delta-tungsten mononitride (P-6m2) / PBE / density of states within about 0.4 eV of the Fermi level 0.530 states/eV per atom
CoAl3 (P4/mmm) / SCAN / density of states within about 0.4 eV of the Fermi level 0.422 states/eV per atom
S2SeTeTi2 (P3m1) / PBE+D3(BJ) / density of states within about 0.4 eV of the Fermi level 0.591 states/eV per atom / energy of mixing from Ti2Se3Te and Ti2S3Te in the P3m1 structure -11.12 meV/atom
CGeSi2 (R3m), point defect Al_Si (next to 1 Ge and 3 Si), 1 out of 14 / PBEsol / density of states within about 0.4 eV of the Fermi level 0.193 states/eV per atom
Ge5SiSn2 (P3m1) / r2SCAN / density of states within about 0.4 eV of the Fermi level 0.089 states/eV per atom
Hf2Se3Te (P3m1), point defect S_Se (site 1 of 3), 1 out of 12 / rev-vdW-DF2 / density of states within about 0.4 eV of the Fermi level 0.355 states/eV per atom
TaNbP2 (P-6m2), Hf substituting for Ta, 1 in 9 / rSCAN / density of states within about 0.4 eV of the Fermi level 0.264 states/eV per atom
As2CSc2Sr2 (P-6m2), neutral point defect Va_Sr, 28-atom supercell / r2SCAN / density of states within about 0.4 eV of the Fermi level 0.316 states/eV per atom
Nb2W2S5Se3 (P3m1), P substituting for S (site 1 of 5), 1 in 15 / r2SCAN / density of states within about 0.4 eV of the Fermi level 0.355 states/eV per atom
Ir3Se4Te4 (P-1), point defect S_Se (3-fold site), 1 out of 12 / PBEsol / density of states within about 0.4 eV of the Fermi level 0.347 states/eV per atom
niobium molybdenum sulfide (NbMo3S8) (Pmm2), vanadium on the Mo site (site 1 of 3), 1 out of 6 / PBE+D3(BJ) (remark: doubtful) / density of states within about 0.4 eV of the Fermi level 0.359 states/eV per atom
CGe4Si7 (Cm), point defect Ga_Ge (next to 2 Ge and 2 Si), x_Ga = 25% / optB86b-vdW / density of states within about 0.4 eV of the Fermi level 0.150 states/eV per atom